Calculated properties

GGA-PBEsol predicts that the (110) facet of Ti3WCo2 [#123] (8.6 Å film) has a surface energy of 2.43 J m-2. PET-OMAD-S (machine-learned potential) gives the (10-10) surface of AuCuSn2 [P-3m1] (11.0 Å film) a surface energy of 0.74 J m-2. PET-OMat-S (machine-learned potential) gives the (10-11) surface of Ti4C [R-3m] (5.1 Å film) a surface energy of 1.78 J m-2. PET-OMat-S (machine-learned potential) gives the (101) facet of Ni2AuSn [#139] (13.2 Å film) a surface energy of 0.94 J m-2. vdW-DF3-opt1 gives the (001) surface of WIr8 [I4/mmm] (3.8 Å film) (remark: doubtful: it includes the strain energy of another functional's geometry) a surface energy of 3.45 J m-2. PET-OMat-S (machine-learned potential) predicts that the (110) facet of Z phase (NbCrN) (8.5 Å film) has a surface energy of 1.59 J m-2. GGA-PBEsol gives the (110) surface of Nb8Ir [I4/mmm] (13.7 Å film) a surface energy of 2.64 J m-2. HSE gives the (001) surface of Ba4InO [I41/a] (13.5 Å film) (remark: doubtful: it includes the strain energy of another functional's geometry) a surface energy of 0.33 J m-2. rigid-ion Morse (force field) gives the (11-20) facet of CaZrO3 [#161] (11.3 Å film) a surface energy of 1.92 J m-2. N12 gives the (100) facet of YPtAg2 [#139] (6.0 Å film) (remark: doubtful: it includes the strain energy of another functional's geometry) a surface energy of 1.48 J m-2. optB88-vdW predicts that the (110) facet of Ti4TaAl5 [#10] (7.7 Å film) (remark: doubtful: it includes the strain energy of another functional's geometry) has a surface energy of 2.09 J m-2. GAM predicts that the (100) surface of CoSn2 [I4/mcm] (6.3 Å film) (remark: doubtful: it includes the strain energy of another functional's geometry) has a surface energy of 1.16 J m-2. r2SCAN+D3(BJ)-ATM gives the (100) surface of CaPd2Zn2 [I4/mmm] (8.2 Å film) (remark: doubtful: it includes the strain energy of another functional's geometry) a surface energy of 1.27 J m-2. PET-MAD-S 1.6 (machine-learned potential) predicts that the (010) facet of InGa4AlSb6 [#8] (13.1 Å film) has a surface energy of 0.48 J m-2. PET-OMAD-S (machine-learned potential) gives the (110) facet of SrMg4 [#87] (10.2 Å film) a surface energy of 0.62 J m-2. r2SCAN+rVV10 predicts that the (110) surface of Ti3IrO [Cmcm] (5.7 Å film) (remark: doubtful: it includes the strain energy of another functional's geometry) has a surface energy of 2.24 J m-2. DFT-LDA gives the (001) facet of Rh2MoO6 [#136] (9.0 Å film) (remark: doubtful: it includes the strain energy of another functional's geometry) a surface energy of 1.90 J m-2. r²SCAN gives the (100) facet of LaCuIn3 [#107] (6.8 Å film) a surface energy of 0.93 J m-2. GAM gives the (110) facet of WIr [#123] (11.7 Å film) a surface energy of 3.89 J m-2. r²SCAN gives the (010) surface of AgTl2CrCl6 [C2/m] (10.3 Å film) (remark: doubtful: it includes the strain energy of another functional's geometry) a surface energy of 0.25 J m-2. SG4 predicts that the (11-20) facet of CrMoCN [#164] (4.1 Å film) (remark: doubtful: it includes the strain energy of another functional's geometry) has a surface energy of 3.29 J m-2. PET-MAD-S 1.6 (machine-learned potential) predicts that the (001) facet of AgCu [#65] (4.1 Å film) has a surface energy of 1.41 J m-2. r2SCAN+SOC predicts that the (001) facet of InSn [#59] (6.7 Å film) has a surface energy of 0.22 J m-2. MACE-MPA-0 (machine-learned potential) predicts that the (001) facet of tetragonal KBH4 (16.3 Å film) has a surface energy of 0.20 J m-2. HSE gives the (11-20) facet of Pd2NiAu [#166] (9.6 Å film) (remark: doubtful: it includes the strain energy of another functional's geometry) a surface energy of 1.47 J m-2. SG4 gives the (10-10) surface of Cu5In [P-62m] (4.0 Å film) (remark: doubtful: it includes the strain energy of another functional's geometry) a surface energy of 1.74 J m-2. r²SCAN predicts that the (100) surface of KNOF2 [Pnma] (3.4 Å film) has a surface energy of 0.19 J m-2. r²SCAN gives the (110) surface of Mg3IrAu2 [P4/mmm] (8.8 Å film) a surface energy of 1.29 J m-2. r2SCAN+SOC predicts that the (100) facet of YPt2Cu [#139] (8.2 Å film) has a surface energy of 1.63 J m-2. r2SCAN+D3(BJ)-ATM gives the (0001) facet of MoZn3 [#194] (15.5 Å film) a surface energy of 2.07 J m-2. PET-OMAD-S (machine-learned potential) gives the (110) facet of Au2Sn [#139] (13.1 Å film) a surface energy of 0.50 J m-2. SevenNet-0+D3(BJ) (machine-learned potential) predicts that the (010) facet of ordered CdS0.5Te0.5 [#26] (15.0 Å film) has a surface energy of 0.36 J m-2.